Simulation summary

Compound  System  Theory  Remark  Core-level Al 2p3/2 binding energy (from the Fermi level, calibrated to one measured line) [eV]  Core-level Al 2p3/2 binding-energy shift (relative to the substrate's own line) [eV]  Initial-state part of the Al 2p3/2 shift (relative to the substrate's own line) [eV]  Final-state (screening) part of the Al 2p3/2 shift (relative to the substrate's own line) [eV]
Al(111) (clean surface)  surface Al atom (bonded to 7 Al, and to Cl and W of the adsorbate; 0.3 Å above the adsorbate-free surface's top heavy atom) beside intact adsorbed WCl5, 0.91 nm⁻² coverage  r²SCAN ΔSCF on r²SCAN+rVV10 geometries  its lab check passed, but had no case like this; may be in another magnetic state  72.86  0.21  0.46  -0.25